Within PBEsol+D3(BJ), SrPb₂F₆ (No. 71) is found to have a computed largest energy gap near the Fermi level of 4.451 eV and a computed electronic gap between occupied and empty levels of 4.451 eV.
Within EAM (force field), the (101̄1) surface plane of Ni₃Cu₂ (No. 166) (8.5 Å thin film) is found to have a surface energy γ of 2.92 J/m^2.
Within HSE06, a neutral Al-on-In antisite (site 1 of 2) in In2GaAl2As5 (Imm2) (30-atom cell, from the pure elements) (remark: doubtful: it includes the strain energy of another functional's geometry) is found to have a formation energy of -0.57 eV.
A neutral Sr vacancy in Sr2MgIr3Sb4 (P-4m2) (30-atom cell, from the pure elements) was studied in r²SCAN, where its formation energy equals 3.80 eV.